DFT results

When Ag3Al2GaSe6 in No. 5 is calculated with rSCAN (remark: doubtful: it includes the strain energy of another functional's geometry), the energy of mixing ΔE_mix (reference states: AgAlSe2 and AgGaSe2, both in space group P-4m2) is 1.017 meV atom⁻¹.